Calculated properties

Task: estimate the a calculation of the electrons' pair interaction (RPA screening on LDA's bands, with Morel-Anderson retardation) result for In$_4$SbTe$_3$ in I4/mmm.
Answer: effective Coulomb repulsion μ* at a phonon energy scale of 25 meV 0.07